Calculated properties

Q: What does rev-vdW-DF2 give for the loss of one H atom from adsorbed CH3CH(CH3)OH to the Mo(110) surface, leaving CH3CH(CH2)OH* and H*, at a CH2CHCHCH2 precoverage of 1.8 per nm² (A = 1.12 nm²) (remark: the layer has a lower arrangement that the search missed)?
A: The C–H distance in the transition state, breaking bond is 1.48 angstrom, the TS imaginary mode frequency with a frozen slab (absolute value) is 1081 cm^-1, the net adsorbate charge at the transition state from Bader analysis is -0.42 e and the ZPE difference between transition state and initial state is -0.16 eV.

Task: estimate the rev-vdW-DF2 result for the band of the scissor of CH2 bonded to C and Zn (one mode per cell) at the reacting site after the step O-H* + ZnEt2 → O-ZnEt* + C2H6 on a-InGaZnO4 (6.9 OH/nm²) (simulation cell of 1.2 nm²) (remark: not checked against measurements; one small patch, and a learned potential made the glass; the product may have lower forms).
Answer: infrared intensity I_⊥ (per cell, field perpendicular to the surface plane) 0.4 km/mol

Task: estimate the r2SCAN on HSE06 geometries result for the (H_i + W_Hf) complex in monoclinic HfO2 (charge -1, spin 1, about C1 symmetry, nucleus: H with 1 W at 1.64 Å, part of the defect, 1.64 Å from the atom with the most spin).
Answer: ¹H isotropic hyperfine coupling constant -39.6 MHz, axial component b of the ¹H hyperfine tensor (with A∥ = a + 2b) 10.4 MHz and Voronoi spin population of the atom 0.076 electrons

Q: What does PBEsol on HSE06 geometries give for Mg on Hf's site next to Ta on Hf's site in HfZrO4 (Pc) (polar orthorhombic phase, Hf and Zr in alternate (001) planes, charge 0, spin 1/2, about C1 symmetry, nucleus: Zr with 7 O at 2.02 to 2.28 Å, 2.28 Å from the atom with the most spin) (remark: the isotropic part lacks core polarization)?
A: The Zr-91 spin-dipolar hyperfine constant A_dip (A∥ = A_iso + 2A_dip) is 0.00 MHz.

Q: What does LAK on r2SCAN geometries give for an O atom (bonded to 1 In and 2 Ga at 1.82 to 2.17 Å) in amorphous ternary oxide containing indium and gallium in a mole ratio of 1 to 2 (sample 3, generated by quenching, no defect introduced) (remark: such values missed their lab check; a learned potential made the glass)?
A: The C_Q(¹⁷O) is 4.09 MHz.

Q: What does rev-vdW-DF2 give for COOH* on Rh(211) at an EtCp precoverage of 1.7 nm⁻² (A = 1.78 nm²)?
A: The shortest O-Rh distance (adsorbate O, surface Rh) is 2.15 angstrom, the shortest C-Rh distance (adsorbate C, surface Rh) is 1.96 angstrom, the longest oxygen-carbon bond length in the adsorbate is 1.35 angstrom and the length of the O–H bond in the adsorbed state is 0.98 angstrom.

Task: estimate the r2SCAN ΔSCF result for an O atom (neighbours Ga at 1.81 Å (which has 4 O), Ga at 2.01 Å (6 O), In at 2.22 Å (3 O); 3.68 Å from the defect) at an O vacancy holding one H (charge -1; as H on metal; the missing O was bonded to 1 In and 2 Ga; nearest metals Ga at 1.6 Å, Ga at 2.0 Å, In at 2.2 Å, Ga at 3.3 Å and Ga at 3.3 Å) in amorphous ternary oxide containing indium and gallium in a mole ratio of 1 to 5 (remark: not checked against measurements; a learned potential made the glass; metals trap two of the electrons, and in HSE06 such forms are almost never as stable as charge +1; without the cell's charged background, about 0.2 eV higher per unit of positive charge).
Answer: O 1s BE shift vs. mean O BE of the defect-free film -0.74 eV

Q: What does DFT-r2SCAN give for a free-standing (110) nanofilm (thickness 0.62 nm) of CoSi (P213) (12 layers, Si on both surfaces, cut plane 0.58 Å above the next Co/Si layer, 3.7 O per nm² as an ordered adlayer on the top surface) (remark: magnetic here, unlike the bulk, perhaps spuriously)?
A: The adsorption height of O relative to the highest film atom is 0.93 angstrom, the d_min(O_ads–Si) is 1.59 angstrom and the d_min(O_ads–Co) is 1.95 angstrom.

Task: estimate the PBEsol ΔSCF on r2SCAN+rVV10 geometries result for a surface O atom (bonded to H and 3 La; 0.5 Å above the adsorbate-free surface's top heavy atom) beside reacted EtSH (split into C2H5S (on La) and H (on O)) on clean (0001) surface of hexagonal La2O3 (surface coverage 0.83 nm⁻²) (remark: its lab check passed, but had no case like this; other products may be lower; a little less sure, as it converged slowly).
Answer: O 1s binding energy (referenced to the vacuum level of the adsorbate-free surface, calibrated to one measured line) 536.07 eV

Task: estimate the binary-encounter-Bethe (BEB) theory on G0W0 levels//ωB97X-D3(BJ) result for gaseous MoO2I2 (name: diiododioxomolybdenum) (remark: not checked against measurements).
Answer: peak electron-impact TICS 17.3 Å² and electron kinetic energy at the ionisation cross-section peak (E_peak) 67 eV

Q: What does optB86b-vdW on r2SCAN geometries give for Re diffusion via vacancies in TiSi (Pnma) (replacing titanium, paired with a titanium vacancy, axes b < c < a, rich limits from the pure elements or spontaneous vacancy formation, competing compounds not considered) (remark: the same calculation in r2SCAN missed its lab check; diffusion in real samples may be far faster)?
A: The Q with thermal equilibrium vacancies (Ti-rich limit) is 6.24 eV and the Q with thermal equilibrium vacancies (Si-rich limit) is 4.70 eV.

Task: estimate the HISS result for Zn on Si's site next to interstitial O in diamond cubic Si (Fd-3m) (net spin 0 μB at charge 0 and 1 μB at charge -1, in a metastable form at charge 0) (remark: this method missed its lab check).
Answer: transition level ε(0/-1) measured from the VBM 0.85 eV and transition level ε(0/-1) measured down from the CBM 0.57 eV

Q: What does r2SCAN+rVV10 with HSE06 band edges give for a N_i center in B1 PbS (chemical potentials referenced to the elemental phases) (remark: a lower state may be missing; not checked against measurements)?
A: The defect formation energy at mid-gap is 2.60 eV and the energetically most favorable charge state, Fermi level halfway between VBM and CBM is -1 e.

Task: estimate the G0W0@ωB97X-D3(BJ)//ωB97X-D3(BJ) result for gaseous BiS (name: bismuth monosulfide) (remark: not checked against measurements).
Answer: binding energy of occupied level 7 counted down from the HOMO, degenerate levels counted once 16.8 eV, binding energy of occupied level 8 counted down from the HOMO, degenerate levels counted once 17.4 eV and binding energy of occupied level 9 counted down from the HOMO, degenerate levels counted once 21.5 eV

Q: What does DFT-r2SCAN give for an O atom (bonded to 2 In and 1 Ga; 3.60 Å from the defect) at an O vacancy with one H 2.1 Å away (charge -1; as H on metal; the missing O was bonded to 2 In and 1 Ga; the metals nearest to the vacant site are Ga at 1.5 Å, In at 1.7 Å, In at 2.3 Å, Ga at 3.8 Å and In at 3.9 Å) in amorphous indium gallium zinc oxide with an atomic ratio of In:Ga:Zn = 2:1:1 (remark: such values missed their lab check; a learned potential made the glass; metals trap two of the electrons, and in HSE06 such forms are almost never as stable as charge +1)?
A: The C_Q(¹⁷O) is 3.74 MHz and the EFG asymmetry parameter η is 0.18.

Q: What does HSE06-D3//r2SCAN+rVV10 give for MoF6 adsorption on Si0.5Ge0.5(100), each dimer OH-terminated at Si and H-terminated at Ge, in an alternating (zigzag) arrangement along the row (coverage 0.82 per nm², reacted: split into MoF5 (on Ge) and F (on Si), 1 Mo-F bond opened) (remark: not checked against measurements; one random arrangement of the alloy; other products may be lower)?
A: The E_ads for reactive adsorption from the gas phase (negative if exothermic) is -1.41 eV.

Task: estimate the PBE0-D3(BJ)//ωB97X-D3(BJ) result for the reactant complex of the gas-phase silylation MoI4 + SiHCl3 → Mo(SiCl3)I3 + HI (triplet) (remark: not checked against measurements).
Answer: enthalpy change from the free reactants at 298 K -14.5 kJ mol⁻¹

Task: estimate the DFT-HSE06 result for interstitial H in amorphous Al-Sn-Zn oxide (Al:Sn:Zn = 1:2:4) (mean over 3 sites with 1 Sn around the site) (remark: a learned potential made the glass; not checked against measurements; in r2SCAN it would probably ionise first at some sites).
Answer: min. hopping barrier (single hop), H moving among metals, charge state -1 0.85 eV

Task: estimate the DFT-r2SCAN result for an O atom (bonded to 2 In and 2 Zn; 2.67 Å from the defect) at interstitial H (charge -1; as H on metal; nearest metals Zn at 1.6 Å, In at 2.0 Å, Zn at 2.4 Å, Zn at 2.6 Å and Zn at 3.2 Å) in amorphous In-Ga-Zn oxide (In:Ga:Zn = 5:1:6) (remark: such values missed their lab check; a learned potential made the glass; usually not the lowest form at this charge; includes a lasting rearrangement of the glass).
Answer: C_Q(¹⁷O) 1.74 MHz and EFG asymmetry parameter η 0.54

Q: What does DFT-r2SCAN give for the (Si_Zr + Cl_O) complex in monoclinic ZrO2 (P21/c) (-1 charge state, on the oxygen site with 3 zirconium neighbors between 2.05 and 2.16 Å) (remark: such values missed their lab check)?
A: The initial-state O 1s core-level binding energy shift relative to the pristine crystal for an atom 3.2 Å from the defect center is -0.68 eV, the initial-state O 1s core-level binding energy shift relative to the pristine crystal for an atom 3.5 Å from the defect center is -0.27 eV, the initial-state O 1s core-level binding energy shift relative to the pristine crystal for an atom 3.7 Å from the defect center is -0.34 eV, the initial-state O 1s core-level binding energy shift relative to the pristine crystal for an atom 4.1 Å from the defect center is -0.40 eV and the initial-state O 1s core-level binding energy shift relative to the pristine crystal for an atom 4.2 Å from the defect center is -0.14 eV.

Task: estimate the transition-state theory on PBEsol with r2SCAN+rVV10's prefactor result for Pb/graphene (single adatom) (remark: the same calculation in r2SCAN+rVV10 missed its lab check on barriers; only a scale, as the barrier is under 3 kT).
Answer: per-path rate constant for hopping in the lowest-barrier direction at 25 °C 2.6e+11 s⁻¹, per-path rate constant for hopping in the lowest-barrier direction at 100 °C 2.7e+11 s⁻¹, per-path rate constant for hopping in the lowest-barrier direction at 250 °C 2.7e+11 s⁻¹ and per-path rate constant for hopping in the lowest-barrier direction at 400 °C 2.8e+11 s⁻¹

Task: estimate the r2SCAN on r2SCAN+rVV10 geometries result for a C atom (bonded to H and 2 C, and to W of the surface) of intact adsorbed ZrCp(NMe2)3 on bare W(110) (coverage 0.88 per nm²) (remark: partly dissociated, with a bond stretched by over 18%).
Answer: Bader atomic charge q(C) in the electronic ground state -0.26 e, final-state partial charge on C from Bader analysis, including the charge of the core hole -1.20 e and Bader electrons gained by the adsorbate upon core-hole creation (overestimates the charge transfer) 0.88

Q: What does RPBE on r2SCAN geometries give for W-site Si in amorphous Ru46W28N26 (averaged over sites) (remark: not checked against measurements; a learned potential made the glass; only 2 sites gave a value)?
A: The E_f of the substitutional defect relative to bulk Si and bulk W is 0.35 eV.

Q: What does binary-encounter-Bethe (BEB) theory on G0W0 levels//ωB97X-D3(BJ) give for gaseous CH4 (name: methane) (remark: not checked against measurements)?
A: The electron-impact total ionization cross section (TICS) at 15 eV is 0.103 Å², the electron-impact total ionization cross section (TICS) at 20 eV is 0.987 Å², the electron-impact total ionization cross section (TICS) at 30 eV is 2.27 Å², the electron-impact total ionization cross section (TICS) at 50 eV is 3.31 Å², the electron-impact total ionization cross section (TICS) at 70 eV is 3.53 Å² and the electron-impact total ionization cross section (TICS) at 100 eV is 3.43 Å².